First-principles data

Calculations on the Ti₂Mo₅S₁₃ (0001) surface (space group P6₃/m) with DFT (r2SCAN) yield a r²SCAN ΔE_ads(H) of -0.38 eV, a r²SCAN ΔE_ads(S) of -1.40 eV and a hydrogen adsorption energy minus sulfur adsorption energy with the r2SCAN meta-GGA functional of 1.02 eV.

Calculations on the Ni₁₁Bi₃As₁₀ (0001) surface (space group R3̄m) with DFT (r2SCAN) yield a r²SCAN ΔE_ads(H) of 0.30 eV.

With DFT (r2SCAN), we obtain for the (10-10) surface of Co2Ni4Ge3 (space group P63/mcm) a r²SCAN ΔE_ads(H) of -0.69 eV, a r2SCAN-calculated adsorption energy E_ads for CH₃ of 0.49 eV and a r²SCAN adsorption energy difference ΔE_H − ΔE_CH₃ of -1.18 eV.

Calculations on the Rh₂PbGe (001) surface (space group Pmmn) with DFT (r2SCAN) yield a r²SCAN ΔE_ads(H) of -0.21 eV, a r2SCAN-calculated adsorption energy E_ads for CH₃ of 1.08 eV and a r²SCAN adsorption energy difference ΔE_H − ΔE_CH₃ of -1.30 eV.

With DFT (r2SCAN), we obtain for the La₃Cu₄Ge₄ (121) surface (space group Immm) a r²SCAN ΔE_ads(H) of -0.63 eV.

With DFT (r2SCAN), we obtain for the (0001) surface of MgNb2B5 (space group R-3m) a r²SCAN ΔE_ads(H) of -0.22 eV, a r2SCAN-calculated adsorption energy E_ads for CH₃ of 0.88 eV and a r²SCAN adsorption energy difference ΔE_H − ΔE_CH₃ of -1.10 eV.